Calculated properties

SevenNet-l3i5 (machine-learned potential) predicts that monoclinic ordered Mg₀.₅Zn₀.₅O (space group Cm, No. 8) has an atomic volume of 12.3 Å³ per atom.